When hexagonal SrIr3B2 [P6/mmm, #191] is calculated with PBEsol, the density is 14.07 g/cc, the nearest-neighbor distance averaged over all atoms is 2.311 angstrom, the cell parameter a is 5.662 angstrom, the c lattice constant is 2.917 angstrom and the Sr-site bond length averaged over the 20 nearest neighbours is 3.183 angstrom.